Calculated properties

formula	symmetry	system	functional	remark	change in fault energy per 1% of sites, estimated for a dilute random solid solution [mJ/m²]
Rh	Fm-3m	P on Rh's site at the intrinsic stacking fault on (111)	r²SCAN	this method missed its lab check; a lower structure may be missing	-10.3
aluminum (Al)	Fm-3m	Co_Al at the (111) intrinsic stacking fault	r²SCAN	this method missed its lab check; the reference site may not be converged	6.1